compound & space group & functional & bare plasma frequency ω_pl [eV] & root mean square (RMS) electron velocity on the Fermi surface [×10⁵ m/s] & ρλ [×10⁻¹⁶ Ω m²] & ħω_p,min [eV] & maximum Drude plasma frequency [eV] & best-axis ρλ [×10⁻¹⁶ Ω m²] \\
\hline
AgInTiTe3 & P21/m & r2SCAN+rVV10 & 0.42 & 1.60 & 510 & 0.29 & 0.58 & 296 \\
monoclinic Ba3CaPd2 & C2/m, #12 & r2SCAN+rVV10 & 1.71 & 3.26 & 58.2 & 1.58 & 1.81 & 55.3 \\
Y7SbAs5 & Cmcm & r2SCAN+rVV10 & 1.92 & 3.56 & 51.9 & 1.19 & 2.36 & 34.3 \\
Mg2ZrIn4 & I4/mmm & r2SCAN & 5.03 & 9.53 & 19.0 & 5.00 & 5.05 & 18.8 \\
monoclinic In2IrLa4 & C2/m, #12 & r2SCAN & 2.47 & 2.67 & 23.2 & 2.19 & 2.91 & 18.2 \\
orthorhombic B4Os5Sc2 & Pbam, #55 & r2SCAN & 1.61 & 2.75 & 54.6 & 1.16 & 1.91 & 39.5 \\
orthorhombic SiTe2Y3 & Immm, #71 & r2SCAN+rVV10 & 3.58 & 6.45 & 25.5 & 3.24 & 4.02 & 21.7 \\
monoclinic Cu2Pd3Zr2 & C2/m, #12 & r2SCAN & 3.23 & 3.81 & 20.3 & 2.67 & 3.61 & 16.7 \\
tetragonal GeVZr & I4/mmm, #139 & r2SCAN & 3.10 & 4.36 & 23.5 & 1.32 & 3.68 & 16.9 \\
tetragonal IrRuSc4 & P4/mmm, #123 & r2SCAN & 3.45 & 3.73 & 17.4 & 2.28 & 5.03 & 9.65 \\
orthorhombic GeMn4V3 & Pmmm, #47 & r2SCAN & 3.28 & 4.31 & 21.4 & 2.74 & 4.07 & 15.8 \\
hexagonal SnTbZn & P63/mmc, #194 & r2SCAN & 2.31 & 5.58 & 53.2 & 1.72 & 2.56 & 44.0 \\
orthorhombic Ba2GeIn3 & Pmm2, #25 & r2SCAN & 2.54 & 4.58 & 36.0 & 2.30 & 2.75 & 32.6 \\
orthorhombic P4U3Y & Cmmm, #65 & r2SCAN & 3.02 & 3.35 & 22.9 & 2.77 & 3.23 & 18.1 \\
tetragonal Co2GaMg & P4/mmm, #123 & r2SCAN & 3.65 & 3.90 & 15.4 & 2.74 & 4.03 & 12.7 \\
Y3MgN & Cmmm & r2SCAN & 1.62 & 1.94 & 41.7 & 1.13 & 1.96 & 28.8 \\